Simulation summary

Compound & System & Theory & Remark & Bulk-to-segregation-site energy difference for the solute, substitutional in bulk CuAl$_{2}$ as reference (negative = exothermic segregation) [eV] \\
\hline
W substituted for Al at the (211) twin boundary of θ-phase CuAl$_{2}$ & Al substitutional site, 0.8 Å off the boundary plane, 1 solute/0.74 nm² & r2SCAN meta-GGA & not checked against measurements & -0.33 \\